First-principles data

compound & case & method & remark & Cartesian IFC between the bonded atoms in the bond direction [eV/Å²] & participation of the named motion in the band [%] \\
\hline
amorphous InGaZnO$_{4}$ surface model (OH coverage = 6.9 nm⁻²) & band of the symmetric Al-C stretch of CH3 bonded to Al (mixed with the rock of CH3 bonded to Al; one mode per cell) at the reacting site before the step O-H* + O-AlMe2* → (O)2AlMe* + CH4 (earlier: AlMe3 monomer binds at O-H and loses Me as CH4), lateral cell size 1.2 nm² & r²SCAN+rVV10 & one small patch, and a learned potential made the glass; noisy force constants & 11.7 & 36 \\